{"compound": "lithium- and indium-codoped wurtzite ZnO, with 8.33% and 8.33% of cation sites occupied, respectively", "system": "zero pressure, one Zn40Li4In4O48 SQS", "method": "DFT (LDA)", "remark": "not checked against measurements", "a [Å]": 3.218, "unit-cell parameter c [Å]": 5.130}
{"compound": "GaN:B (4.17 cat%), layered hexagonal structure with the layers fixed flat", "system": "wz (0001) in-plane lattice, ε∥ = +2%, 1 SQS, Ga46B2N48", "method": "DFT (LDA)", "remark": "not checked against measurements", "a [Å]": 3.189, "unit-cell parameter c [Å]": 4.909}
{"compound": "hexagonal moly disulfide (MoS2)", "space_group": "P6_3/mmc", "system": "2H in Ramsdell notation", "method": "rev-vdW-DF2", "lattice constant a [Å]": 3.169, "c-axis length [Å]": 12.362}
{"compound": "zb-AlN:Ca,V with Ca on 25% and V on 12.5% of cation sites", "system": "zero pressure, one Al30Ca12V6N48 SQS", "method": "DFT-PBEsol", "remark": "not checked against measurements", "a [Å]": 4.583}